First-principles data

ZnO(10-10) (wurtzite, P6_3mc, clean surface), etch step *Zn + *OH + HCl(g) → *Zn-Cl + H2O(g) (HCl turning OH into H2O; once the site has reacted with 1 HCl), simulation box with 1.34 nm² in-plane area | r²SCAN+rVV10 | highest occupied level of the slab (before the step, relative to vacuum) -6.03 eV | lowest unoccupied level of the slab (before the step, relative to vacuum) -4.78 eV | highest occupied level of the slab (after the step, with any gaseous product gone, relative to vacuum) -6.21 eV | lowest unoccupied level of the slab (after the step, with any gaseous product gone, relative to vacuum) -4.95 eV
β-Si3N4(0001) with 6.0 OH and 6.0 NH per nm², reaction O-H* + SiMe3(NMe2) → O-SiMe3* + HNMe2 (SiMe3(NMe2) = (dimethylamino)trimethylsilane), 1.50 nm² cell, gas at 10 Pa | transition-state theory on HSE06-D3(BJ)//r²SCAN+rVV10 (remark: r2SCAN+rVV10 missed its lab check on sticking probabilities; a higher saddle may lie on the way; the saddle covers only part of the step; the slab has a lower form) | Arrhenius activation energy of the reaction from the adsorbed state (250 °C) 0.73 eV | log10 of the rate constant of the reaction from the adsorbed state in s⁻¹ (250 °C) 3.7 | log10 of the reverse rate constant in s⁻¹ (250 °C) -1.9 | log10 of the reaction probability per collision (250 °C) -5.2
isolated Ge⁰–Os⁰ atom pair, lowest state found, E(AB) − E(A) − E(B) | scalar-relativistic CCSD(T) (remark: not checked against measurements) | interaction energy (0.9 Å apart) 292.1 eV
gaseous SiHF3, name: trifluorosilane | CCSD(T)//ωB97X-D3(BJ) (remark: not checked against measurements; the ion is at best metastable) | anion vertical detachment energy 1.78 eV
saturated AlN(10-10) with one Al–NH2 bond per topmost Al and one N–H bond per topmost N, band of the symmetric N-H stretch of weakly hydrogen-bonded NH2 bonded to Al (2 modes per cell) at the reacting site before the step N-H* + SiMe3(NMe2) → N-SiMe3* + HNMe2, computational cell 0.9 nm² in area | r²SCAN+rVV10 | harmonic wavenumber of the band's lowest mode 3445 cm-1 | harmonic wavenumber of the band's highest mode 3453 cm-1
lone Ir adatom on Ir(111) capped with one pseudomorphic Pt monolayer | transition-state theory on r²SCAN+rVV10 (remark: not checked against measurements; functionals disagree on its spin; the added element's arrangement is assumed) | rate per path of hopping in the easiest direction (25 °C) 1.2e+09 s⁻¹ | rate per path of hopping in the easiest direction (100 °C) 5.3e+09 s⁻¹ | rate per path of hopping in the easiest direction (250 °C) 2.8e+10 s⁻¹ | rate per path of hopping in the easiest direction (400 °C) 7.1e+10 s⁻¹
the product complex of the gas-phase ligand exchange TaF5 + Al(CH3)2Cl → TaClF4 + Al(CH3)2F, singlet | ωB97X-D3(BJ) | Al-F distance (bond that the reaction forms) 1.85 Å | Al-F Mayer bond order (bond that the reaction forms) 0.53
perovskite SrTiO3:Hf (1 Hf_Ti per 4 f.u.), (110) layer biaxially strained by 0%, P1 space group | r²SCAN+rVV10 (remark: not checked against measurements; for one orientation of the dopants) | strain energy relative to the stress-free cell 3.9 meV per formula unit | mean in-plane stress (positive if tensile) -0.8 GPa
amorphous Ga-Zn oxide (Ga:Zn = 1:1), O atom (bonded to 3 Ga; 3.54 Å from the defect) at interstitial H (charge -1; as a hydroxyl; nearest metals Ga at 2.4 Å, Zn at 2.4 Å, Ga at 2.7 Å, Ga at 2.8 Å and Ga at 2.8 Å) | r2SCAN meta-GGA (remark: such values missed their lab check; a learned potential made the glass; metals trap two of the electrons, and in HSE06 such forms are almost never as stable as charge +1; includes a lasting rearrangement of the glass) | quadrupole coupling C_Q of ¹⁷O 4.18 MHz | field-gradient asymmetry η 0.41
amorphous In-Zn oxide (In:Zn = 1:5), O vacancy holding one H (charge 0; as H on metal; the missing O was bonded to 1 In and 2 Zn; nearest metals In at 1.7 Å, Zn at 2.2 Å, Zn at 2.5 Å, Zn at 2.6 Å and Zn at 3.1 Å) | HSE06 hybrid DFT (remark: not checked against measurements; a learned potential made the glass) | energy relative to the mean of the two neighbouring charge states (positive if this form is never stable) 0.40 eV
isolated Ti⁰–Fe⁰ atom pair, lowest state found, E(AB) − E(A) − E(B) | scalar-relativistic Hartree-Fock (remark: not checked against measurements) | interaction energy (0.5 Å apart) 1053.2 eV | interaction energy (0.6 Å apart) 535.8 eV | interaction energy (0.7 Å apart) 283.9 eV | interaction energy (0.8 Å apart) 159.7 eV | interaction energy (0.9 Å apart) 94.85 eV | interaction energy (1 Å apart) 58.39 eV
bare Cu(111), (cyclopentadienyl)tris(dimethylamido)hafnium adsorbed on a full inhibitor layer of pyridine (bound by pyridine → C5H4N* + ½ H2; 4.7 per nm²), 1.48 nm² cell | r²SCAN+rVV10 | shortest distance from the molecule's H to an inhibitor's C 2.56 Å | height of the precursor's Hf above the undisturbed layer's top heavy atom 4.1 Å | net Bader charge of the adsorbed molecule 0.00 e
pseudomorphic Cu on bare TiC(100) | r²SCAN+rVV10 | biaxial misfit strain (positive if stretched) (against its own fcc (100)) 21.3 % | biaxial misfit strain (positive if stretched) (against bcc (100) at the same volume per atom) 8.1 %
monoclinic ZrO2 [P21/c], vanadium (V, which isn't a vacancy) on Zr's site, charge +1, atom: O with 1 V at 1.73 Å and 2 Zr at 2.33 to 2.34 Å, 1.7 Å from the defect | r2SCAN meta-GGA | Bader charge of O (ground state) -1.07 e | change in the Bader charge of O (from the perfect crystal) 0.23 e
α-cristobalite SiO2(101) slab with single (Q3) silanols at a coverage of 4.9 nm⁻², Zr atom (in C6H20HfN3O3Zr; bonded to 3 O, and to 2 O of the surface) of the adsorbed product of the step Zr-O-H* + Hf(NMe2)4 → Zr-O-Hf(NMe2)3* + HNMe2 (earlier: ZrCl4 binds at O-H and loses Cl as HCl, then H2O replaces the grafted group's Cl with OH, releasing HCl (three times)), adsorbate coverage of 0.61 per nm² | r²SCAN ΔSCF on r²SCAN+rVV10 geometries (remark: not checked against measurements; the product may have lower forms; less sure, as electrons probably drifted into a level that the hole pulls down; less sure for a transition metal in a compound) | core-level Zr 3d5/2 binding-energy shift (relative to Zr bonded to 4 Cl in gaseous ZrCl4) -1.59 eV | final-state (screening) part of the Zr 3d5/2 shift (relative to Zr bonded to 4 Cl in gaseous ZrCl4) -0.38 eV
gaseous CHFBr2, name: dibromofluoromethane | B2GP-PLYP-D3(BJ)//ωB97X-D3(BJ) | vertical ionization energy 10.63 eV
gas-phase reaction CoCl2 + H2 → CoHCl + HCl | transition-state theory on CCSD(T)//PBE0-D3(BJ) (remark: not checked against measurements; the saddle lies below the separated products; the program warned about an electronic state; oxidative addition wasn't searched) | log10 of the rate per molecule in s⁻¹ under 100 Pa of the co-reactant (200 °C) -9.2 | log10 of the rate per molecule in s⁻¹ under 100 Pa of the co-reactant (300 °C) -6.6 | log10 of the rate per molecule in s⁻¹ under 100 Pa of the co-reactant (400 °C) -4.8
aqueous oxidation of the Si-Si bond of SiH-Si under the dimer of a nine-atom cage cut from Si(100) and capped with H (a cluster model of silicon) by H2O2, 3 additional explicit water molecules, 1 M etchant, stepwise oxidation | r²SCAN-D4/SMD//B3LYP-D4 (remark: this method missed its lab check; the change with temperature is unreliable) | log10 of the Eyring rate per bond in s⁻¹ (80 °C, 1 mol/L of etchant) -0.3
vapor-phase exchange reaction of TiF4 with SiH3N(CH3)2 yielding Ti(N(CH3)2)F3 and SiH3F | ωB97X-D3(BJ) | reaction entropy at 298 K and 1 bar 7.3 J/(mol K) | zero-point contribution to the reaction enthalpy -1.2 kJ/mol
one H atom captured in an O vacancy in a-InGaZnO_x (In:Ga:Zn = 1:1:2), 0 charge state, H–Ga and H–Zn bond lengths 1.55 and 2.01 Å, shortest H···O distance 2.41 Å | r2SCAN meta-GGA (remark: a learned potential made the glass) | Bader charge of H -0.37 e
electron-induced breakup of a free Ba(OH) molecule into atomic barium, the OH⁺ cation and 2 outgoing electrons | ωB97M-V//ωB97X-D3(BJ) (remark: not checked against measurements) | thermochemical threshold energy at 0 K 17.37 eV
tetragonal tungsten disilicide [#139], freestanding 0.68 nm (110) film, thickness: 3 atomic layers, top-side adsorbate: ordered O at 5.6 atoms/nm², temperature: 300 K, transport direction: [1-1-1] | r2SCAN meta-GGA (remark: not checked against measurements) | ballistic conductance per width (Fermi level shifted by -0.2 eV) 7.24 G₀/nm | ballistic conductance per width (Fermi level shifted by -0.1 eV) 7.16 G₀/nm | ballistic conductance per width (Fermi level shifted by +0.1 eV) 4.39 G₀/nm | ballistic conductance per width (Fermi level shifted by +0.2 eV) 3.65 G₀/nm
the gas-phase oxidative addition Co(CO)3 + SiH4 → CoH(SiH3)(CO)3 | collision-limit rate theory on ωB97M-V//ωB97X-D3(BJ) (remark: this method missed its lab check on rates; no saddle was found, and the real rate may be far lower; one step's saddle wasn't found in DFT; may be far slower at low pressure; the bond is only partly broken in the product) | log10 of an upper bound on the rate constant in cm³ molecule⁻¹ s⁻¹ (100 °C, high-pressure limit) -9.4 | log10 of an upper bound on the rate constant in cm³ molecule⁻¹ s⁻¹ (200 °C, high-pressure limit) -9.3 | log10 of an upper bound on the rate constant in cm³ molecule⁻¹ s⁻¹ (300 °C, high-pressure limit) -9.3 | log10 of an upper bound on the rate constant in cm³ molecule⁻¹ s⁻¹ (400 °C, high-pressure limit) -9.4
an isolated pair of neutral Ar and Se atoms, lowest electronic state found, spin-unrestricted | scalar-relativistic r²SCAN | expectation value of S² (3 Å apart) 2.01 | expectation value of S² (3.25 Å apart) 2.01